{"compound": "AlLuO3 perovskite", "system": "evaluated at temperature T = 600 K", "method": "DFT (r2SCAN)", "a-axis κ_ph within one 100 nm crystallite [W/m·K]": 3.7, "lattice thermal conductivity along the b axis within a single 100 nm grain [W/m·K]": 4.2, "lattice contribution to the thermal conductivity along c within one grain of size 100 nm [W/m·K]": 3.9}
{"compound": "O8P2Pb3", "space_group": "C2/c, monoclinic", "method": "DFT (r2SCAN)", "Pb-projected mean phonon frequency [1/cm]": 74, "P-projected mean phonon frequency [1/cm]": 618, "O-projected mean phonon frequency [1/cm]": 459}
{"compound": "Ca(OH)2", "space_group": "P-3m1", "system": "electrons", "method": "HSE06+SOC", "Seebeck coefficient at 900 K and a carrier concentration of 1e+18 cm⁻³ [μV K⁻¹]": -546, "Seebeck coefficient at 900 K and a carrier concentration of 1e+19 cm⁻³ [μV K⁻¹]": -349, "Seebeck coefficient at 900 K and a carrier concentration of 1e+20 cm⁻³ [μV K⁻¹]": -165}
{"compound": "GeHgTe", "space_group": "P3m1, trigonal", "method": "r²SCAN+rVV10", "volume [Å3/atom]": 27.0}